NbVN2 (P-6m2) by LAK (remark: doubtful) -> electronic density of states near the Fermi level (within about 0.2 eV) 0.083 states/eV per atom
VHf<sub>2</sub>N<sub>3</sub> (P2/m), -1.2% biaxial strain in the (001) plane by PBEsol -> maximum first-shell bond length around hafnium 2.249 angstrom, out-of-plane strain ε<sub>⊥</sub> for the (001) orientation 1.005 %
In2Ga2AsSb3 (Pmm2), on the lattice of In2Al2AsSb3 by r²SCAN -> mean distance to the closest neighbouring atom 2.659 angstrom, mean bond length between the Ga site and its 4 nearest neighbours 2.643 angstrom
Pd<sub>2</sub>CuAgNi<sub>2</sub> (Amm2) by PBEsol -> mass per unit volume 9.190 g/cm3, mean distance to the closest neighbouring atom 2.427 angstrom, a-axis lattice constant 3.980 angstrom, cell parameter along the b axis 5.288 angstrom, unit-cell edge length c 8.613 angstrom, average Pd-site bond length (first coordination sphere) 2.587 angstrom